| Formula | Symmetry | Case | Method | Result |
|---|---|---|---|---|
| ordered Mg0.5Zn0.5Te | Pna21 | light: 405, lifetime: 1, gap: HSE06, bands: semilocal | a photovoltaic cell's simulation (drift-diffusion, with HSE06's gap and AMSET on r2SCAN's bands) | ηPV (405 nm laser illumination) 59.0 %; open-circuit voltage under 405 nm laser illumination 2.06 V; short-circuit current per unit incident power under 405 nm laser illumination 322 mA/W; fill factor under 405 nm laser illumination 89 % |
| RhSCl | R-3m | - | a photovoltaic cell's simulation (drift-diffusion, with HSE06's gap and AMSET on r2SCAN's bands) | ηPV (405 nm laser illumination) 36.6 %; fill factor under 405 nm laser illumination 86 %; short-circuit current per unit incident power under 405 nm laser illumination 327 mA/W; open-circuit voltage under 405 nm laser illumination 1.30 V |
| ordered ZnSe0.5S0.5 | Pca21 | - | a photovoltaic cell's simulation (drift-diffusion, with HSE06's gap and AMSET on r2SCAN's bands) | ηPV (405 nm laser illumination) 67.2 %; fill factor under 405 nm laser illumination 86 %; short-circuit current per unit incident power under 405 nm laser illumination 323 mA/W; open-circuit voltage under 405 nm laser illumination 2.41 V |
| RhPS | Pca21 | light: 405, lifetime: 1, gap: G0W0, bands: semilocal | a photovoltaic cell's simulation (drift-diffusion, with G0W0's gap and AMSET on r2SCAN's bands) | ηPV (405 nm laser illumination) 47.2 %; open-circuit voltage under 405 nm laser illumination 1.64 V; short-circuit current per unit incident power under 405 nm laser illumination 327 mA/W; fill factor under 405 nm laser illumination 88 % |
| SrAg2O2 | I41/amd | light: 405, lifetime: 1, gap: HSE06, bands: semilocal | a photovoltaic cell's simulation (drift-diffusion, with HSE06's gap and AMSET on r2SCAN's bands) | ηPV (405 nm laser illumination) 3.6 %; open-circuit voltage under 405 nm laser illumination 1.96 V; short-circuit current per unit incident power under 405 nm laser illumination 39 mA/W; fill factor under 405 nm laser illumination 47 % |
| SbI2Cl | P-1 | light: 405, lifetime: 1, gap: HSE06, bands: semilocal | a photovoltaic cell's simulation (drift-diffusion, with HSE06's gap and AMSET on r2SCAN's bands) | ηPV (405 nm laser illumination) 61.8 %; open-circuit voltage under 405 nm laser illumination 2.14 V; short-circuit current per unit incident power under 405 nm laser illumination 323 mA/W; fill factor under 405 nm laser illumination 89 % |